Simulation summary

Task: estimate the HISS result for Rh substituting for Al in γ′-Ni3Al (space group Pm-3m) (1 in 8) (remark: doubtful: the run may have ended in a false, metastable or unconverged electronic or spin state).
Answer: DOS within ~0.4 eV of E$_F$ 0.250 states/eV per atom, spin polarisation of the electronic states near the Fermi level -24.46 %, total magnetic moment per cell 10.57 μ_B and maximum atom-resolved spin moment 1.353 μ_B

Q: What does MS2 give for LiAl$_3$In$_2$S$_4$Se$_4$ (space group No. 81) (remark: doubtful: it includes the strain energy of another functional's geometry)?
A: The ΔE$_f$ is -0.95 eV atom⁻¹.

Q: What does hybrid DFT (HSE06) give for Hf$_3$Ni$_2$Si$_4$ (space group No. 12) (remark: doubtful: it includes the strain energy of another functional's geometry)?
A: The ΔE$_f$ is -0.83 eV atom⁻¹.

Task: estimate the PET-OMat-S (machine-learned potential) result for Zn$_3$Al$_3$AsP$_2$S$_3$ (space group No. 8).
Answer: arithmetic mean of the Voigt and Reuss shear moduli 39.29 GPa, isotropic Young's modulus in the Voigt–Reuss–Hill (VRH) scheme 99.44 GPa, maximum phonon frequency at Γ (simulation cell) 440.8 cm⁻¹, mixing enthalpy with respect to R3m ZnAlAsS and R3m ZnAlPS -0.112 meV/atom, Poisson's ratio from the Hill-averaged bulk and shear moduli 0.266 and longitudinal wave velocity of the polycrystalline aggregate 6.047 km s⁻¹

Task: estimate the DFT (LDA) result for NbMo$_2$Pt$_4$Al$_4$ (space group No. 8) (remark: doubtful: the average over energy may be far from the value at the Fermi level itself, and can even change the other way).
Answer: DOS within ~0.4 eV of E$_F$ 0.607 states/eV per atom

Task: estimate the hybrid DFT (HSE06) result for the (100) surface of LiLaSn2 (space group Cmcm) (11.3 Å film) (remark: doubtful: it includes the strain energy of another functional's geometry).
Answer: specific surface energy 0.83 J/m²

Q: What does rVV10 give for Ga substituting for Sn in TlSnCl3 (space group R-3) (1 in 6)?
A: The average distance from the dopant site to its 3 nearest neighbors is 2.512 Å and the ΔV/V (per-atom volumes) is 2.764 %.

Task: estimate the DFT (r2SCAN) result for the neutral Ca vacancy in Ca$_2$BiTaO$_6$ (space group No. 148) (30-atom cell, μ$_i$ = μ$_i$(pure element)).
Answer: E$_{form}$ 7.25 eV

Q: What does DFT (r2SCAN) give for Te incorporated on the P sublattice (site 1 of 3) in Ca$_2$Ir$_3$RhP$_4$ (space group No. 21) (1 of 12 replaced)?
A: The DOS within ~0.4 eV of E$_F$ is 0.443 states/eV per atom.

Task: estimate the optB86b-vdW result for Sr incorporated on the Ca sublattice in Ca$_2$RhAl$_3$ (space group No. 166) (1 of 8 replaced).
Answer: DOS within ~0.4 eV of E$_F$ 0.520 states/eV per atom

Task: estimate the DFT (LDA) result for the CrGeO$_4$ (110) surface (space group No. 109) (8.8 Å thick film).
Answer: magnetization M 0.33 μB/atom

Task: estimate the DFT (r2SCAN) result for Te incorporated on the As sublattice (site 1 of 2) in ordered In$_{0.5}$Ga$_{0.5}$P$_{0.25}$As$_{0.75}$ (space group No. 5) (1 of 12 replaced) (remark: doubtful).
Answer: substitution energy E$_{sub}$ 0.86 eV

Q: What does DFT (r2SCAN) give for Pt$_3$Zn$_2$O$_8$ (space group No. 12)?
A: The theoretical density is 9.259 g cm⁻³, the mean nearest-neighbor separation is 1.999 Å, the lattice parameter a is 9.576 Å, the unit cell dimension b is 6.038 Å, the c-axis lattice parameter is 5.332 Å and the angle β between the conventional lattice vectors a and c is 100.9 deg.

Task: estimate the DFT (r2SCAN) result for Mg incorporated on the vanadium sublattice (site 1 of 3) in V$_5$S$_8$ (space group No. 12) (1 of 10 replaced).
Answer: DOS within ~0.4 eV of E$_F$ 0.335 states/eV per atom, spin polarisation of the electronic states near the Fermi level 96.68 %, total magnetic moment per cell 15 μ_B and maximum atom-resolved spin moment 1.921 μ_B

Task: estimate the PET-OMat-S+D3(BJ) (machine-learned potential) result for a neutral As-on-Al antisite (site 5 of 5) in InAl5As5Sb (space group Pm) (24-atom cell, from the pure elements).
Answer: E$_{form}$ 1.97 eV

Q: What does DFT-PBEsol give for the (100) surface of Ga5N2P2As (space group Imm2) (3.6 Å film)?
A: The ionization energy is 4.63 eV.

Task: estimate the SCAN+rVV10 result for NaTl$_2$MnCl$_6$ (space group No. 87).
Answer: maximum atom-resolved spin moment 3.765 μ_B

Q: What does rSCAN give for the neutral O vacancy (site 2 of 4) in Lu$_2$Si$_2$O$_7$ (space group No. 92) (44-atom cell, μ$_i$ = μ$_i$(pure element)) (remark: doubtful: it includes the strain energy of another functional's geometry)?
A: The E$_{form}$ is 6.66 eV.

Task: estimate the SOGGA result for a neutral Mg-on-Y antisite in Mg3YZn3 (space group P63/m) (28-atom cell).
Answer: DOS within ~0.4 eV of E$_F$ 0.406 states/eV per atom

Task: estimate the DFT-PBEsol result for the ScIrAl$_2$ (001) surface (space group No. 63) (7.0 Å thick film).
Answer: WF 3.99 eV

Task: estimate the HISS result for Pt2RhSc (space group C2/m).
Answer: atomic volume 15.1 Å³ per atom

Task: estimate the hybrid DFT (HSE06) result for the (110) surface of CoAgCu (space group C2/m) (10.1 Å film).
Answer: WF 3.84 eV

Q: What does DFT (r2SCAN) give for the Ba$_2$NiB$_2$O$_6$ (010) surface (space group No. 12) (7.9 Å thick film)?
A: The E$_{vac}$ − E$_{CBM}$ is 3.39 eV.

Q: What does DFT-PBEsol give for the neutral Ti vacancy in TiMo$_2$Si$_2$C$_5$ (space group No. 160) (40-atom cell, μ$_i$ = μ$_i$(pure element))?
A: The E$_{form}$ is 5.22 eV.

Task: estimate the MGGAC result for S substituting for Te in CrPd5Te (space group P4/mmm) (1 in 4) (remark: not the ground state).
Answer: DOS within ~0.4 eV of E$_F$ 0.704 states/eV per atom, spin polarisation of the electronic states near the Fermi level 56.18 %, total magnetic moment per cell 15.69 μ_B and maximum atom-resolved spin moment 3.692 μ_B

Task: estimate the GFN1-xTB (tight binding) result for W4SeS7 (space group Cm).
Answer: hole effective mass (harmonic mean over directions) 1.094 m₀

Q: What does OFR2 give for a neutral Ag-on-Al antisite (site 2 of 2) in Ag2Al (space group P-62m) (27-atom cell) (remark: doubtful)?
A: The DOS within ~0.4 eV of E$_F$ is 0.203 states/eV per atom.

Q: What does rev-vdW-DF2 give for a sheet of Po3Bi2 (space group R-3m) (1 layer)?
A: The cleavage energy is 0.42 J/m².

Task: estimate the SevenNet-0 (machine-learned potential) result for Zr$_2$TaC$_2$N (space group No. 156).
Answer: ΔE$_f$ -1.05 eV atom⁻¹

As measured, LaSb2 (Cmce) has a band gap of 0 eV (a metal, no gap).
Q: What does DFT (LDA) give for LaSb2 (space group P4/nmm)?
A: The computed VBM–CBM gap is 0.00 eV.

Task: estimate the PET-OMat-S (machine-learned potential) result for the SrNi$_5$P$_2$ (010) surface (space group No. 71) (12.9 Å thick film).
Answer: specific surface energy 1.33 J/m²

Task: estimate the DFT (r2SCAN) result for Se incorporated on the Te sublattice in Rb$_2$Cu$_2$TiTe$_4$ (space group No. 21) (1 of 16 replaced).
Answer: substitution energy E$_{sub}$ -0.55 eV